Relaxed structures from a DFT study of these cases:
- V on Si's site with added H near the interface of nitrided SiO2 on the polar faces of 4H-SiC
- V on Si's site near the interface of nitrided SiO2 on the polar faces of 4H-SiC

They can include metastable forms and reference structures, such as a clean host or a free molecule. Learned potentials proposed many of the starting structures, and made any amorphous part.

A periodic cell (C83H4N13O62Si121V, charge -2), relaxed in r2SCAN:
284
Lattice="11.0972 0 0 -0.4268 11.089 0 -0.4669 -0.38 26.8402" pbc="T T T"
C 7.987 0.697 0.542
C 2.025 2.055 0.715
C 3.288 7.285 0.698
C 0.209 7.944 0.689
C 10.129 2.938 0.796
C 6.34 6.514 0.759
N 5.004 1.375 0.917
C 1.216 5.053 0.86
N 8.374 8.783 0.884
N 5.405 9.56 0.862
N 2.45 10.245 0.937
N 10.544 10.966 0.893
N 7.092 3.604 0.965
N 4.193 4.281 0.969
N 9.251 5.821 0.999
Si 9.73 1.133 1.314
Si 5.027 7.85 1.291
Si 1.996 8.546 1.339
Si 10.046 9.284 1.302
Si 7.102 10.004 1.261
Si 1.576 0.319 1.369
Si 6.681 1.897 1.356
Si 3.758 2.584 1.368
Si 0.763 3.329 1.43
Si 8.775 4.132 1.436
Si 5.842 4.774 1.44
Si 2.944 5.512 1.432
Si 8.049 7.073 1.409
Si 4.141 10.754 1.369
Si -0.157 6.245 1.47
C 1.579 0.375 3.247
C 9.683 1.13 3.21
C 6.71 1.853 3.239
C 4.994 7.77 3.201
C 1.994 8.492 3.229
C 10.127 9.233 3.207
C 7.13 10.025 3.183
C 4.144 10.729 3.249
C 3.714 2.587 3.256
C 0.746 3.33 3.29
C 8.831 4.085 3.295
C 5.856 4.826 3.299
C 2.883 5.56 3.293
C -0.119 6.283 3.313
C 7.978 7.053 3.276
Si 6.279 0.137 3.882
Si 3.289 0.865 3.896
Si 0.302 1.599 3.889
Si 8.406 2.35 3.89
Si 5.429 3.086 3.903
Si 2.456 3.825 3.918
Si 10.546 4.558 3.924
Si 7.557 5.324 3.925
Si 4.584 6.059 3.913
Si 1.591 6.782 3.911
Si 9.689 7.532 3.906
Si 6.701 8.295 3.868
Si 3.711 9.004 3.872
Si 0.724 9.735 3.878
Si 8.839 10.483 3.851
C 8.839 10.476 5.749
C 6.282 0.135 5.777
C 3.295 0.869 5.782
C 0.304 1.603 5.771
C 8.414 2.349 5.776
C 5.439 3.091 5.783
C 2.451 3.83 5.793
C 10.549 4.565 5.794
C 7.558 5.321 5.8
C 4.582 6.061 5.795
C 1.589 6.784 5.795
C 9.689 7.527 5.782
C 6.698 8.28 5.771
C 3.714 9.001 5.773
C 0.73 9.731 5.767
Si 1.585 0.366 6.409
Si 9.692 1.109 6.397
Si 6.712 1.857 6.424
Si 3.735 2.596 6.413
Si 0.736 3.332 6.41
Si 8.835 4.08 6.411
Si 5.854 4.82 6.429
Si 2.877 5.558 6.426
Si -0.127 6.298 6.415
Si 7.981 7.045 6.424
Si 4.996 7.783 6.429
Si 2.009 8.507 6.428
Si 10.118 9.246 6.406
Si 7.134 9.998 6.416
Si 4.147 10.728 6.42
C 1.588 0.361 8.28
C 9.69 1.106 8.261
C 6.71 1.861 8.308
C 3.744 2.602 8.276
C 0.735 3.339 8.275
C 8.829 4.086 8.276
C 5.85 4.819 8.313
C 2.88 5.558 8.299
C -0.133 6.303 8.286
C 7.981 7.04 8.31
C 4.994 7.778 8.316
C 2.005 8.503 8.311
C 10.117 9.239 8.278
C 7.133 9.994 8.305
C 4.147 10.728 8.303
Si 4.998 1.364 8.95
Si 2.041 2.091 8.888
Si 10.1 2.835 8.874
Si 7.135 3.589 8.945
Si 1.163 5.09 8.906
Si 9.269 5.801 8.941
Si 8.416 8.767 8.947
Si -0.556 10.961 8.919
Si 7.996 0.632 8.958
Si 4.145 4.319 8.961
Si 6.273 6.545 8.953
Si 3.286 7.278 8.971
Si 0.294 8.019 8.954
Si 5.424 9.501 8.963
Si 2.439 10.227 8.977
C 2.087 2.177 10.702
C 10.088 2.853 10.713
C 7.998 0.648 10.844
C 4.996 1.366 10.844
C 7.14 3.599 10.838
C 1.16 5.125 10.761
C 9.27 5.801 10.841
C 6.275 6.543 10.847
C 8.403 8.754 10.841
C 2.479 10.172 10.829
C 10.454 10.893 10.751
C 4.161 4.332 10.87
C 3.285 7.257 10.873
C 0.284 8.009 10.861
C 5.433 9.491 10.861
Si 0.744 3.334 11.175
Si 6.707 1.865 11.449
Si 8.872 4.06 11.447
Si 7.985 7.042 11.446
Si 9.805 1.135 11.463
Si 3.708 2.601 11.474
Si 5.867 4.823 11.484
Si 2.845 5.538 11.497
Si -0.117 6.283 11.494
Si 4.987 7.76 11.496
Si 1.993 8.512 11.491
Si 10.111 9.257 11.47
Si 7.136 10.014 11.46
Si 4.119 10.721 11.473
V 1.502 0.455 11.584
H 0.331 1.483 12.034
C 0.746 3.397 12.908
C 6.678 1.893 13.327
C 7.999 7.062 13.316
C 9.69 1.178 13.369
C 3.682 2.613 13.405
C 8.902 4.06 13.374
C 5.903 4.838 13.402
C 2.833 5.519 13.44
C 4.972 7.732 13.425
C 1.966 8.497 13.396
C 10.12 9.322 13.402
C 7.118 10.015 13.356
C 4.135 10.719 13.385
C -0.133 6.275 13.453
C 1.592 0.427 13.74
Si 0.369 1.843 13.877
Si 8.404 2.365 13.941
Si 2.21 3.759 13.931
Si -0.367 4.409 13.933
Si 7.66 5.334 13.931
Si 3.681 8.991 13.944
Si 6.259 0.164 13.956
Si 5.416 3.131 13.992
Si 9.681 7.597 13.964
Si 6.701 8.274 13.975
Si 8.814 10.567 13.955
Si 3.323 0.886 14.083
Si 4.554 5.976 14.055
Si 1.566 6.74 14.083
Si 0.724 9.77 14.125
C 0.735 3.368 15.228
H 6.713 8.261 15.459
O 8.396 2.208 15.594
O 7.927 5.456 15.56
O 3.491 8.918 15.578
O 8.581 10.73 15.609
N 6.337 0.411 15.714
O 3.698 0.987 15.705
O 4.563 5.696 15.71
N 9.508 7.765 15.692
N 5.412 3.12 15.768
N 1.626 6.77 15.883
N 0.739 9.388 15.881
Si 7.958 0.757 16.198
Si 5.118 1.483 16.319
H 0.722 3.357 16.318
Si 2.138 8.406 16.309
Si 8.974 6.316 16.44
Si 5.017 4.503 16.729
Si -0.617 8.745 16.731
O 10.328 5.431 16.752
Si 0.602 6.228 17.184
O 6.112 5.17 17.745
O 7.954 0.865 17.788
O 3.916 3.935 17.835
O 8.217 6.777 17.772
O 0.023 7.65 17.769
O 2.614 8.37 17.843
O 4.984 1.549 17.949
O 9.751 9.655 17.869
Si 6.87 6.35 18.531
O 1.158 5.629 18.622
Si 4.019 2.596 18.749
O 5.95 7.677 18.706
O 0.288 0.639 18.833
O 2.547 1.961 18.958
Si 10.011 10.463 19.23
Si 7.635 0.389 19.279
O 6.043 10.341 19.343
Si 2.477 8.83 19.363
O 2.072 10.396 19.368
Si 1.738 0.723 19.555
O 9.015 -0.224 19.823
Si 5.539 8.84 19.752
O 7.426 5.816 19.951
Si 0.681 6.367 20.02
O 3.952 8.784 20.021
O 7.404 1.736 20.148
O 10.137 6.217 20.131
O 1.443 7.821 20.116
O 4.612 2.832 20.233
O -0.375 9.802 20.575
Si 8.799 5.524 20.756
O 8.921 3.894 20.875
O 1.436 0.857 21.162
O 6.236 8.444 21.153
Si 7.914 2.708 21.347
O 1.181 5.638 21.392
Si 5.122 2.619 21.744
Si 0.218 10.677 21.827
O 6.544 3.382 21.918
O 5.431 1.072 22.149
O 8.568 6.139 22.226
O 7.606 10.416 22.174
O 8.649 1.834 22.502
Si 6.609 9.202 22.512
O 10.535 0.059 22.772
O 3.982 3.115 22.762
O 1.267 9.908 22.798
Si 8.978 0.329 23.008
Si 1.282 5.778 22.993
O 5.309 9.811 23.248
O 2.331 6.923 23.439
Si 5.283 0.241 23.531
O 1.828 4.373 23.55
Si 7.725 6.603 23.5
O 7.329 8.157 23.467
O 6.393 5.696 23.665
O -0.109 6.121 23.729
O 3.723 0.228 23.87
Si 3.178 3.66 24.044
Si 2.039 10.36 24.158
O 8.63 0.009 24.573
O 4.583 7.314 24.66
O 6.15 0.868 24.765
O 4.194 4.679 24.779
Si 5.291 5.862 24.828
O 8.632 6.525 24.814
Si 2.987 7.521 24.785
O 2.578 9.059 24.921
O 1.504 0.131 25.118
O 2.641 2.529 25.065
Si 10.124 6.044 25.1
O -0.056 2.151 25.202
O 8.272 2.363 25.341
O 9.982 4.459 25.448
Si 7.607 0.86 25.522
Si 1.419 1.649 25.69
Si 9.735 2.904 25.827
O 2.534 6.701 26.113
O -0.286 7.142 26.111
O 6.122 5.878 26.201
H 0.798 4.679 26.611

A periodic cell (C83H4N13O62Si121V, charge -1, net moment 1 μB), relaxed in r2SCAN:
284
Lattice="11.0972 0 0 -0.4268 11.089 0 -0.4669 -0.38 26.8402" pbc="T T T"
C 7.981 0.703 0.544
C 2.02 2.06 0.715
C 3.281 7.29 0.696
C 0.203 7.95 0.687
C 10.123 2.941 0.797
C 6.334 6.518 0.757
N 4.999 1.379 0.921
C 1.209 5.06 0.862
N 8.369 8.787 0.886
N 5.4 9.567 0.865
N 2.444 10.251 0.939
N 10.538 10.972 0.895
N 7.088 3.61 0.967
N 4.187 4.286 0.97
N 9.244 5.827 1.002
Si 9.723 1.136 1.312
Si 5.021 7.855 1.287
Si 1.989 8.553 1.335
Si 10.04 9.29 1.3
Si 7.098 10.008 1.259
Si 1.571 0.325 1.365
Si 6.675 1.904 1.353
Si 3.753 2.59 1.366
Si 0.758 3.334 1.428
Si 8.769 4.138 1.433
Si 5.835 4.779 1.438
Si 2.938 5.516 1.429
Si 8.043 7.078 1.408
Si 4.133 10.759 1.365
Si -0.164 6.252 1.468
C 1.572 0.38 3.248
C 9.677 1.135 3.211
C 6.705 1.858 3.24
C 4.988 7.774 3.199
C 1.987 8.498 3.228
C 10.12 9.241 3.209
C 7.123 10.03 3.185
C 4.137 10.735 3.248
C 3.707 2.593 3.257
C 0.739 3.336 3.29
C 8.824 4.09 3.295
C 5.85 4.831 3.3
C 2.877 5.565 3.292
C -0.126 6.29 3.313
C 7.974 7.059 3.278
Si 6.272 0.142 3.882
Si 3.282 0.871 3.895
Si 0.294 1.606 3.887
Si 8.401 2.355 3.892
Si 5.422 3.092 3.901
Si 2.448 3.831 3.915
Si 10.539 4.565 3.922
Si 7.55 5.331 3.926
Si 4.577 6.064 3.911
Si 1.585 6.786 3.91
Si 9.684 7.54 3.909
Si 6.694 8.3 3.866
Si 3.705 9.008 3.869
Si 0.716 9.74 3.877
Si 8.832 10.489 3.851
C 6.272 0.14 5.779
C 3.285 0.874 5.783
C 0.294 1.609 5.772
C 8.407 2.354 5.78
C 5.43 3.096 5.783
C 2.442 3.836 5.792
C 10.539 4.574 5.793
C 7.55 5.328 5.802
C 4.574 6.065 5.795
C 1.581 6.788 5.793
C 9.682 7.539 5.791
C 6.689 8.285 5.771
C 3.706 9.005 5.771
C 0.721 9.736 5.768
C 8.831 10.482 5.753
Si 1.575 0.371 6.402
Si 9.684 1.113 6.399
Si 6.703 1.862 6.42
Si 3.726 2.602 6.41
Si 0.725 3.341 6.401
Si 8.826 4.087 6.41
Si 5.846 4.825 6.428
Si 2.87 5.563 6.422
Si -0.134 6.306 6.414
Si 7.973 7.053 6.424
Si 4.988 7.787 6.426
Si 2.001 8.51 6.42
Si 10.112 9.26 6.416
Si 7.124 10.002 6.415
Si 4.138 10.731 6.417
C 1.577 0.367 8.276
C 9.684 1.11 8.271
C 6.702 1.866 8.303
C 3.735 2.607 8.276
C 0.721 3.348 8.266
C 8.82 4.093 8.278
C 5.842 4.824 8.312
C 2.872 5.562 8.299
C -0.14 6.311 8.287
C 7.975 7.049 8.313
C 4.987 7.782 8.314
C 1.998 8.505 8.305
C 10.115 9.261 8.302
C 7.124 9.998 8.305
C 4.138 10.73 8.305
Si 7.982 0.634 8.945
Si 4.992 1.37 8.948
Si 2.025 2.098 8.861
Si 10.089 2.841 8.868
Si 7.125 3.595 8.942
Si 1.156 5.096 8.895
Si 9.261 5.809 8.937
Si 2.427 10.226 8.948
Si -0.126 -0.103 8.957
Si 4.14 4.324 8.965
Si 6.266 6.55 8.953
Si 3.28 7.282 8.964
Si 0.287 8.027 8.954
Si 8.41 8.777 8.952
Si 5.416 9.502 8.965
C 2.062 2.172 10.678
C 10.081 2.844 10.716
C -0.183 -0.111 10.82
C 7.973 0.644 10.84
C 5.004 1.376 10.834
C 7.136 3.603 10.835
C 1.155 5.115 10.758
C 9.265 5.806 10.837
C 6.271 6.547 10.847
C 8.41 8.772 10.845
C 2.474 10.169 10.815
C 4.153 4.327 10.87
C 3.276 7.267 10.871
C 0.275 8.021 10.861
C 5.421 9.492 10.861
Si 0.727 3.34 11.157
Si 9.707 1.14 11.437
Si 8.861 4.068 11.44
Si 7.983 7.051 11.445
Si 6.692 1.877 11.452
Si 3.687 2.573 11.501
Si 5.859 4.825 11.485
Si 2.847 5.535 11.494
Si -0.127 6.286 11.49
Si 4.984 7.762 11.5
Si 1.977 8.499 11.496
Si 10.119 9.295 11.482
Si 7.12 10.003 11.464
Si 4.116 10.744 11.495
V 1.66 0.455 11.62
H 3.153 0.875 12.198
C 0.744 3.3 12.889
C 9.716 1.175 13.343
C 6.678 1.886 13.328
C 7.996 7.057 13.314
C 3.697 2.658 13.435
C 8.899 4.053 13.361
C 5.907 4.837 13.402
C 2.818 5.512 13.433
C -0.133 6.253 13.444
C 4.967 7.72 13.426
C 1.961 8.495 13.396
C 10.114 9.306 13.408
C 7.12 10.01 13.357
C 4.158 10.692 13.402
C 1.546 0.413 13.734
Si 8.404 2.359 13.931
Si 2.214 3.746 13.911
Si -0.376 4.382 13.896
Si 7.658 5.331 13.93
Si 6.264 0.153 13.969
Si 3.326 0.892 14.015
Si 0.344 1.834 13.963
Si 5.426 3.139 14.014
Si 9.673 7.582 13.967
Si 6.697 8.266 13.979
Si 3.686 8.98 13.956
Si 8.813 10.555 13.955
Si 4.55 5.963 14.058
Si 1.56 6.732 14.086
Si 0.707 9.743 14.14
C 0.713 3.346 15.21
H 6.711 8.255 15.462
O 8.41 2.2 15.578
O 7.934 5.442 15.553
O 3.486 8.9 15.584
O 8.586 10.741 15.6
N 6.337 0.409 15.718
O 3.689 0.981 15.659
O 4.549 5.675 15.706
N 9.505 7.752 15.69
N 5.424 3.111 15.782
N 1.619 6.758 15.88
N 0.735 9.378 15.884
Si 7.955 0.76 16.203
Si 5.095 1.469 16.311
H 0.684 3.342 16.299
Si 2.134 8.393 16.319
Si 8.976 6.3 16.443
Si 5.015 4.493 16.739
O 10.336 5.416 16.736
Si -0.627 8.736 16.737
Si 0.599 6.221 17.192
O 6.106 5.175 17.745
O 7.959 0.873 17.789
O 3.909 3.924 17.835
O 8.219 6.76 17.771
O 0.015 7.64 17.769
O 2.605 8.351 17.849
O 4.951 1.525 17.938
O 9.741 9.649 17.866
Si 6.867 6.351 18.536
O 1.155 5.622 18.625
Si 4.003 2.581 18.749
O 5.954 7.683 18.699
O 0.274 0.63 18.832
O 2.526 1.958 18.953
Si 10.001 10.453 19.233
Si 7.628 0.388 19.28
O 6.031 10.346 19.33
Si 2.471 8.825 19.368
O 2.06 10.388 19.356
Si 1.725 0.715 19.554
Si 5.536 8.844 19.747
O 9.002 -0.241 19.821
O 7.422 5.821 19.956
Si 0.677 6.359 20.028
O 3.948 8.783 20.017
O 7.402 1.733 20.148
O 10.134 6.212 20.13
O 1.437 7.814 20.119
O 4.603 2.813 20.229
O -0.384 9.793 20.576
Si 8.795 5.523 20.759
O 8.914 3.893 20.872
O 6.233 8.451 21.147
O 1.43 0.845 21.16
Si 7.906 2.709 21.347
O 1.179 5.63 21.396
Si 5.113 2.615 21.742
Si 0.209 10.669 21.828
O 6.534 3.381 21.913
O 5.424 1.07 22.152
O 8.569 6.136 22.23
O 7.593 10.425 22.176
O 8.641 1.839 22.506
Si 6.602 9.205 22.51
O 10.527 0.058 22.771
O 3.974 3.116 22.759
O 1.255 9.901 22.803
Si 8.97 0.332 23.007
Si 1.282 5.776 22.997
O 5.301 9.806 23.251
O 2.334 6.92 23.44
Si 5.274 0.236 23.532
Si 7.722 6.607 23.499
O 7.327 8.16 23.462
O 1.822 4.372 23.562
O 6.39 5.7 23.667
O -0.109 6.126 23.732
O 3.713 0.224 23.874
Si 3.176 3.659 24.044
Si 2.029 10.356 24.16
O 8.627 0.014 24.576
O 4.58 7.315 24.678
O 6.14 0.866 24.77
O 4.194 4.678 24.782
Si 5.289 5.862 24.828
O 8.627 6.532 24.816
Si 2.983 7.52 24.785
O 2.566 9.056 24.93
O 1.497 0.13 25.124
O 2.642 2.528 25.07
Si 10.119 6.05 25.097
O -0.06 2.158 25.206
O 8.263 2.369 25.346
Si 7.598 0.865 25.515
O 9.976 4.466 25.455
Si 1.415 1.651 25.684
Si 9.728 2.91 25.822
O 2.526 6.699 26.116
O -0.292 7.147 26.114
O 6.122 5.873 26.205
H 0.789 4.686 26.612

A periodic cell (C83H4N13O62Si121V, charge -1, net moment 1 μB), relaxed in r2SCAN:
284
Lattice="11.0972 0 0 -0.4268 11.089 0 -0.4669 -0.38 26.8402" pbc="T T T"
C 7.979 0.701 0.534
C 2.018 2.058 0.709
C 3.279 7.288 0.69
C 0.201 7.948 0.68
C 10.122 2.939 0.789
C 6.332 6.517 0.75
N 4.996 1.376 0.912
C 1.208 5.058 0.854
N 8.366 8.785 0.877
N 5.397 9.565 0.857
N 2.441 10.249 0.932
N 10.536 10.97 0.887
N 7.085 3.608 0.959
N 4.184 4.284 0.963
N 9.242 5.825 0.994
Si 9.722 1.134 1.304
Si 6.672 1.902 1.343
Si 5.019 7.853 1.281
Si 1.987 8.55 1.329
Si 10.038 9.288 1.291
Si 7.095 10.006 1.25
Si 1.568 0.323 1.357
Si 3.75 2.588 1.359
Si 0.756 3.332 1.421
Si 8.767 4.137 1.424
Si 5.833 4.777 1.43
Si 2.936 5.514 1.423
Si 8.04 7.076 1.4
Si 4.13 10.757 1.357
Si -0.166 6.25 1.46
C 1.569 0.377 3.24
C 9.674 1.133 3.202
C 6.7 1.855 3.23
C 3.704 2.591 3.25
C 4.984 7.773 3.193
C 1.985 8.496 3.221
C 10.117 9.238 3.2
C 7.119 10.028 3.175
C 4.133 10.732 3.241
C 0.737 3.334 3.283
C 8.821 4.088 3.286
C 5.846 4.829 3.292
C 2.874 5.563 3.286
C -0.127 6.287 3.305
C 7.97 7.056 3.269
Si 8.828 10.486 3.84
Si 6.267 0.14 3.875
Si 3.279 0.868 3.887
Si 0.291 1.603 3.879
Si 8.396 2.354 3.881
Si 5.419 3.09 3.892
Si 2.445 3.829 3.909
Si 10.537 4.561 3.915
Si 7.547 5.328 3.917
Si 4.574 6.062 3.904
Si 1.582 6.785 3.905
Si 9.681 7.535 3.898
Si 6.69 8.297 3.858
Si 3.701 9.006 3.863
Si 0.713 9.737 3.869
C 8.825 10.478 5.74
C 6.266 0.137 5.773
C 3.282 0.872 5.775
C 0.29 1.606 5.763
C 8.399 2.353 5.767
C 5.425 3.095 5.774
C 2.438 3.834 5.786
C 10.536 4.569 5.787
C 7.546 5.324 5.793
C 4.57 6.063 5.788
C 1.578 6.788 5.79
C 9.677 7.531 5.776
C 6.685 8.282 5.763
C 3.702 9.004 5.767
C 0.718 9.734 5.76
Si 1.572 0.368 6.395
Si 9.676 1.112 6.381
Si 6.696 1.861 6.412
Si 3.723 2.6 6.401
Si 0.722 3.336 6.397
Si 8.822 4.083 6.402
Si 5.842 4.823 6.419
Si 2.865 5.561 6.417
Si -0.138 6.302 6.407
Si 7.97 7.049 6.414
Si 4.984 7.785 6.42
Si 1.997 8.512 6.421
Si 10.107 9.25 6.396
Si 7.119 9.999 6.404
Si 4.131 10.73 6.415
C 9.67 1.11 8.246
C 1.574 0.367 8.267
C 6.692 1.865 8.297
C 3.733 2.606 8.268
C 0.719 3.342 8.265
C 8.817 4.089 8.271
C 5.839 4.823 8.305
C 2.868 5.561 8.294
C -0.143 6.307 8.28
C 7.971 7.045 8.303
C 4.982 7.78 8.309
C 1.995 8.51 8.31
C 10.107 9.246 8.271
C 7.117 9.994 8.295
C 4.129 10.728 8.307
Si -0.141 -0.114 8.904
Si 7.973 0.632 8.931
Si 4.983 1.366 8.943
Si 2.028 2.095 8.862
Si 10.085 2.834 8.86
Si 7.121 3.592 8.934
Si 1.151 5.092 8.892
Si 9.258 5.805 8.929
Si 6.264 6.549 8.944
Si 0.283 8.025 8.945
Si 8.407 8.773 8.937
Si 4.136 4.323 8.951
Si 3.274 7.282 8.963
Si 5.408 9.5 8.955
Si 2.416 10.234 8.975
C 10.874 -0.124 10.741
C 2.082 2.187 10.679
C 10.079 2.834 10.71
C 7.949 0.644 10.823
C 4.98 1.369 10.842
C 7.131 3.599 10.828
C 1.15 5.115 10.756
C 9.263 5.801 10.829
C 6.271 6.549 10.839
C 8.405 8.77 10.832
C 4.157 4.337 10.862
C 3.272 7.262 10.869
C 0.273 8.022 10.854
C 5.414 9.488 10.857
C 2.451 10.187 10.854
Si 0.728 3.338 11.154
Si 9.688 1.124 11.418
Si 6.682 1.874 11.446
Si 8.862 4.06 11.434
Si 7.984 7.05 11.437
Si 3.707 2.612 11.476
Si 5.865 4.829 11.478
Si 2.84 5.538 11.49
Si -0.128 6.288 11.483
Si 4.978 7.755 11.495
Si 1.978 8.509 11.498
Si 10.114 9.297 11.459
Si 7.118 10.003 11.456
Si 4.119 10.725 11.488
V 1.568 0.513 11.604
H 0.286 0.525 12.461
C 0.745 3.282 12.886
C 9.696 1.168 13.339
C 6.68 1.887 13.322
C 8.004 7.06 13.306
C 3.692 2.605 13.408
C 8.902 4.05 13.356
C 5.907 4.835 13.392
C 2.825 5.498 13.427
C -0.128 6.25 13.436
C 4.97 7.722 13.42
C 1.967 8.485 13.399
C 10.136 9.324 13.396
C 7.119 10.007 13.351
C 4.145 10.712 13.396
C 1.636 0.422 13.826
Si 8.405 2.36 13.931
Si 2.212 3.731 13.905
Si -0.367 4.374 13.895
Si 7.665 5.331 13.922
Si 8.817 10.552 13.947
Si 6.27 0.158 13.964
Si 0.372 1.809 13.969
Si 5.429 3.132 13.998
Si 4.552 5.963 14.05
Si 9.688 7.59 13.957
Si 6.701 8.263 13.972
Si 3.684 8.98 13.95
Si 3.357 0.883 14.122
Si 1.566 6.723 14.084
Si 0.739 9.757 14.153
C 0.727 3.359 15.208
O 7.938 5.446 15.546
H 6.715 8.254 15.455
O 8.428 2.201 15.579
O 3.494 8.903 15.581
O 8.607 10.73 15.596
N 6.369 0.413 15.716
O 3.745 0.997 15.732
O 4.556 5.685 15.698
N 9.516 7.754 15.681
N 5.444 3.127 15.766
N 1.629 6.747 15.877
N 0.749 9.365 15.893
Si 7.989 0.755 16.2
Si 5.165 1.494 16.338
H 0.71 3.37 16.297
Si 2.146 8.38 16.319
Si 8.985 6.302 16.432
Si 5.026 4.505 16.729
O 10.339 5.413 16.727
Si -0.615 8.73 16.737
Si 0.605 6.211 17.187
O 6.117 5.181 17.736
O 7.985 0.872 17.785
O 3.922 3.928 17.822
O 8.232 6.764 17.761
O 0.021 7.629 17.767
O 2.625 8.328 17.846
O 9.75 9.643 17.866
O 5.037 1.568 17.964
Si 6.882 6.355 18.527
O 1.159 5.611 18.621
O 5.971 7.688 18.689
O 0.304 0.623 18.815
Si 4.036 2.596 18.752
O 2.573 1.935 18.936
Si 10.021 10.456 19.226
Si 7.649 0.394 19.279
O 6.056 10.347 19.329
O 2.082 10.374 19.346
Si 2.491 8.811 19.362
Si 1.755 0.704 19.539
Si 5.556 8.845 19.741
O 9.029 -0.221 19.821
O 7.433 5.82 19.946
Si 0.687 6.353 20.023
O 3.969 8.778 20.013
O 7.413 1.74 20.144
O 10.144 6.215 20.129
O 1.455 7.804 20.116
O 4.609 2.852 20.236
O -0.365 9.793 20.567
Si 8.803 5.526 20.755
O 8.925 3.898 20.874
O 1.454 0.842 21.145
O 6.257 8.448 21.139
Si 7.919 2.712 21.347
O 1.186 5.622 21.392
Si 5.123 2.627 21.745
Si 0.226 10.671 21.817
O 6.549 3.384 21.919
O 5.425 1.076 22.139
O 8.569 6.145 22.222
O 7.609 10.425 22.171
O 8.655 1.84 22.502
Si 6.614 9.207 22.502
O 10.543 0.064 22.758
O 3.986 3.121 22.767
O 1.268 9.902 22.795
Si 8.987 0.333 23.001
Si 1.285 5.774 22.992
O 5.305 9.809 23.227
O 2.334 6.921 23.435
Si 5.279 0.238 23.517
Si 7.722 6.61 23.494
O 7.328 8.164 23.465
O 1.826 4.372 23.561
O 6.389 5.704 23.659
O -0.108 6.124 23.724
O 3.721 0.225 23.869
Si 3.181 3.662 24.047
Si 2.037 10.358 24.154
O 8.642 0.016 24.57
O 4.58 7.319 24.672
O 6.15 0.861 24.754
O 4.195 4.683 24.787
Si 5.29 5.866 24.823
O 8.628 6.529 24.81
Si 2.983 7.521 24.78
O 2.57 9.057 24.925
O 1.502 0.131 25.115
O 2.645 2.529 25.07
Si 10.12 6.048 25.089
O -0.059 2.157 25.198
O 8.264 2.368 25.337
O 9.978 4.465 25.448
Si 7.604 0.862 25.505
Si 1.416 1.65 25.679
Si 9.729 2.909 25.814
O 2.525 6.699 26.109
O -0.291 7.145 26.107
O 6.126 5.878 26.198
H 0.789 4.683 26.605
